{"formula": "MoVS4", "sg": "P-6m2", "case": "+1.5% biaxial strain in the (0001) plane", "xc": "DFT (PBEsol)", "density of states within about 0.2 eV of the Fermi level [states/eV per atom]": 0.351, "spin polarisation near the Fermi level [%]": -38.58, "largest spin moment on one atom [μB]": 0.772}
{"formula": "TiAl3-type TaGa3", "case": "+1% biaxial strain in the (001) plane", "xc": "DFT (PBE)", "density of states within about 0.2 eV of the Fermi level [states/eV per atom]": 0.212, "energy relative to the unstrained cell [meV/atom]": 4.070, "mean in-plane stress, positive in tension [GPa]": 2.736}
{"formula": "VPtTe4", "sg": "C2/m", "case": "-0.75% uniaxial strain along [001]", "xc": "PBE+D3(BJ)", "density of states within about 0.2 eV of the Fermi level [states/eV per atom]": 0.554, "spin polarisation near the Fermi level [%]": 44.08, "largest spin moment on one atom [μB]": 1.448, "energy relative to the unstrained cell [meV/atom]": 0.250, "uniaxial stress, positive in tension [GPa]": -0.396}
{"formula": "CoPdNi2", "sg": "Pmm2", "case": "+2.4% biaxial strain in the (010) plane", "xc": "TPSS", "density of states within about 0.2 eV of the Fermi level [states/eV per atom]": 1.375, "mean Fermi velocity [10⁵ m/s]": 2.096, "spin polarisation near the Fermi level [%]": -77.99, "largest spin moment on one atom [μB]": 1.871}
{"formula": "BaCaCd2Si2", "sg": "Pmm2", "xc": "DFT (PBE)", "density of states within about 0.2 eV of the Fermi level [states/eV per atom]": 0.405}
{"formula": "BaFeO3", "sg": "Pm-3m", "case": "+1.5% shear strain between [001] and [110]", "xc": "DFT (PBE)", "density of states within about 0.2 eV of the Fermi level [states/eV per atom]": 0.229, "spin polarisation near the Fermi level [%]": -15.03, "largest spin moment on one atom [μB]": 2.811, "energy relative to the unstrained cell [meV/atom]": 0.959, "shear stress [GPa]": 1.656}
{"formula": "ZrWN2", "sg": "P-6m2", "case": "at 7.5 GPa", "xc": "DFT (PBE)", "density of states within about 0.2 eV of the Fermi level [states/eV per atom]": 0.201}
{"formula": "LuMg3", "sg": "Pm-3m", "xc": "DFT (PBEsol)", "density of states within about 0.2 eV of the Fermi level [states/eV per atom]": 0.791, "mean Fermi velocity [10⁵ m/s]": 5.299}
{"formula": "Hf3Nb2N5", "sg": "R-3m", "xc": "LDA (VWN)", "density of states within about 0.2 eV of the Fermi level [states/eV per atom]": 0.347}
{"formula": "PtVGeSi", "sg": "Pm", "case": "+3% biaxial strain in the (001) plane", "xc": "SCAN", "density of states within about 0.2 eV of the Fermi level [states/eV per atom]": 0.586}
{"formula": "ZrTaTi2Si4", "sg": "Cmmm", "xc": "revPBE", "density of states within about 0.2 eV of the Fermi level [states/eV per atom]": 0.573}
{"formula": "In2AsF", "sg": "P4/nmm", "xc": "DFT (r2SCAN)", "density of states within about 0.2 eV of the Fermi level [states/eV per atom]": 0.238}
{"formula": "ZrTaSiGe", "sg": "Pmmm", "case": "at 12 GPa", "xc": "optB88-vdW", "density of states within about 0.2 eV of the Fermi level [states/eV per atom]": 0.441}
{"formula": "NbTi2Ni2Si3", "sg": "Pm", "xc": "LAK", "density of states within about 0.2 eV of the Fermi level [states/eV per atom]": 0.783}
{"formula": "SbNbBi2Cl2", "sg": "P3m1", "xc": "DFT (LDA)", "density of states within about 0.2 eV of the Fermi level [states/eV per atom]": 0.571}
{"formula": "PtAu2CoSi4", "sg": "Pm", "case": "on the lattice of PtPd2CoSi4", "xc": "DFT (PBE)", "density of states within about 0.2 eV of the Fermi level [states/eV per atom]": 0.363}